Calculated properties

r2SCAN+rVV10 gives C5H18B9N (space group P-1) an EFG tensor eigenvalue V_zz for N of -2.90 ×10²¹ V/m², a (V_xx − V_yy)/V_zz at the N site of 0.35, a magnitude of the N quadrupole coupling constant of 1.43 MHz and a position of the highest-frequency peak in the nitrogen NQR spectrum of 1.20 MHz.
r2SCAN+rVV10 predicts that La7Co2Bi3 (space group Cmmm) has a N(E_F) including spin-orbit coupling of 0.63 per eV per atom.
r2SCAN+U predicts that CuCo2(AsO4)2 (space group P-1) has a distance between the nearest arsenic and oxygen atoms of 1.67 angstrom, a distance between the nearest copper and oxygen atoms of 1.90 angstrom and a distance between the nearest cobalt and oxygen atoms of 2.00 angstrom.
DFT (r2SCAN) predicts that Sc5CS5 (space group C2/m) has a bulk modulus of 98 GPa.
DFT (r2SCAN) predicts that SrIr4Ge6 (space group I-42m) (remark: elastically unstable) has a D_calc of 10.8 g cm⁻³.
DFT (r2SCAN) predicts that Ca8B3N8 (space group C2/m) has a net magnetization of 0.0 μ_B/atom.
DFT (r2SCAN) predicts that Nb3Au2 (space group I4/mmm) has a position of the reflectivity dip of 650 nm and a minimum reflectance of the dip of 54 %.
r2SCAN+U+rVV10 predicts that Mn5VO12 (space group C2/m) has an E_above_hull of 117 meV per atom and a D_calc of 4.54 g cm⁻³.
DFT (r2SCAN) gives NdSe2 (neodymium diselenide) (space group P4/nmm) a single-crystal elastic constant C11 of 131 GPa, a single-crystal elastic constant C12 of 62.2 GPa, a single-crystal elastic constant C13 of 43.4 GPa, a single-crystal elastic constant C33 of 139 GPa, a single-crystal elastic constant C44 of 37.0 GPa and a single-crystal elastic constant C66 of 30.2 GPa.
DFT (r2SCAN) gives ordered Sc3Ga0.25Al0.75 (space group P4/mmm) a plasma frequency ω_p of 2.72 eV, a √⟨v_F²⟩ of 2.93 ×10⁵ m/s, a ρ_0λ product of 21.7 ×10⁻¹⁶ Ω m², a ħω_p,min of 2.63 eV, a plasma frequency along the direction where it is highest of 2.77 eV and a resistivity scaling figure of merit ρλ for the best axis of 20.9 ×10⁻¹⁶ Ω m².
DFT (r2SCAN) predicts that Ba2BiInO6 (space group Pn-3) has a valence-band separation E_v1 − E_v2 of 0.00 eV.
DFT (r2SCAN) predicts that Sc5Co2Sb (space group I4/mcm) has a magnitude of the Sb quadrupole coupling constant of 104 MHz and a position of the highest-frequency peak in the antimony NQR spectrum of 31.2 MHz.